G0W0@ωB97X-D3(BJ)//ωB97X-D3(BJ) gives gaseous InEt(hmds) (name: (bis(trimethylsilyl)amido)(ethyl)indium) (remark: not checked against measurements) a binding energy of occupied level 1, counted from the highest, with levels of like energy grouped of 7.0 eV, a binding energy of occupied level 2, counted from the highest, with levels of like energy grouped of 8.5 eV, a binding energy of occupied level 3, counted from the highest, with levels of like energy grouped of 8.8 eV, a binding energy of occupied level 4, counted from the highest, with levels of like energy grouped of 8.9 eV, a binding energy of occupied level 5, counted from the highest, with levels of like energy grouped of 9.5 eV and a binding energy of occupied level 6, counted from the highest, with levels of like energy grouped of 10.6 eV.
G0W0@ωB97X-D3(BJ)//ωB97X-D3(BJ) gives gaseous SiF(NH2)2 (name: diamidofluorosilicon) (remark: not checked against measurements) a binding energy of occupied level 1, counted from the highest, with levels of like energy grouped of 8.2 eV, a binding energy of occupied level 2, counted from the highest, with levels of like energy grouped of 10.6 eV, a binding energy of occupied level 3, counted from the highest, with levels of like energy grouped of 10.8 eV, a binding energy of occupied level 4, counted from the highest, with levels of like energy grouped of 11.4 eV, a binding energy of occupied level 5, counted from the highest, with levels of like energy grouped of 14.2 eV and a binding energy of occupied level 6, counted from the highest, with levels of like energy grouped of 15.2 eV.
G0W0@ωB97X-D3(BJ)//ωB97X-D3(BJ) gives gaseous Ru(CO)4(SMe2) (name: tetracarbonyl(dimethyl sulfide)ruthenium) (remark: not checked against measurements) a binding energy of occupied level 1, counted from the highest, with levels of like energy grouped of 7.7 eV, a binding energy of occupied level 2, counted from the highest, with levels of like energy grouped of 9.4 eV, a binding energy of occupied level 3, counted from the highest, with levels of like energy grouped of 9.5 eV, a binding energy of occupied level 4, counted from the highest, with levels of like energy grouped of 10.6 eV, a binding energy of occupied level 5, counted from the highest, with levels of like energy grouped of 12.7 eV and a binding energy of occupied level 6, counted from the highest, with levels of like energy grouped of 13.8 eV.
G0W0@ωB97X-D3(BJ)//ωB97X-D3(BJ) gives gaseous HfH (name: hafnium monohydride) (remark: not checked against measurements) a binding energy of occupied level 1, counted from the highest, with levels of like energy grouped of 6.6 eV, a binding energy of occupied level 2, counted from the highest, with levels of like energy grouped of 6.6 eV, a binding energy of occupied level 3, counted from the highest, with levels of like energy grouped of 7.3 eV and a binding energy of occupied level 4, counted from the highest, with levels of like energy grouped of 11.1 eV.
G0W0@ωB97X-D3(BJ)//ωB97X-D3(BJ) predicts that gaseous TaCl4(SMe) (name: tetrachloro(methanethiolato)tantalum) (remark: not checked against measurements) has a binding energy of occupied level 1, counted from the highest, with levels of like energy grouped of 10.0 eV, a binding energy of occupied level 2, counted from the highest, with levels of like energy grouped of 10.8 eV, a binding energy of occupied level 3, counted from the highest, with levels of like energy grouped of 11.4 eV, a binding energy of occupied level 4, counted from the highest, with levels of like energy grouped of 11.7 eV, a binding energy of occupied level 5, counted from the highest, with levels of like energy grouped of 12.4 eV and a binding energy of occupied level 6, counted from the highest, with levels of like energy grouped of 12.6 eV.
G0W0@ωB97X-D3(BJ)//ωB97X-D3(BJ) gives gaseous SnF(dmamp) (name: (1-dimethylamino-2-methyl-2-propoxo)fluorotin) a binding energy of occupied level 1, counted from the highest, with levels of like energy grouped of 8.9 eV.
G0W0@ωB97X-D3(BJ)//ωB97X-D3(BJ) predicts that gaseous MgCp(SiMe3) (name: (cyclopentadienyl)(trimethylsilyl)magnesium) has a binding energy of occupied level 1, counted from the highest, with levels of like energy grouped of 8.1 eV.
G0W0@ωB97X-D3(BJ)//ωB97X-D3(BJ) gives gaseous AlH3(CO) (name: carbonyltrihydridoaluminium) a binding energy of occupied level 1, counted from the highest, with levels of like energy grouped of 11.1 eV.
G0W0@ωB97X-D3(BJ)//ωB97X-D3(BJ) gives gaseous SiMe3(NC4H8) (name: trimethyl(pyrrolidino)silane) a binding energy of occupied level 1, counted from the highest, with levels of like energy grouped of 8.3 eV, a binding energy of occupied level 2, counted from the highest, with levels of like energy grouped of 10.8 eV, a binding energy of occupied level 3, counted from the highest, with levels of like energy grouped of 11.6 eV, a binding energy of occupied level 4, counted from the highest, with levels of like energy grouped of 11.7 eV, a binding energy of occupied level 5, counted from the highest, with levels of like energy grouped of 12.1 eV and a binding energy of occupied level 6, counted from the highest, with levels of like energy grouped of 13.1 eV.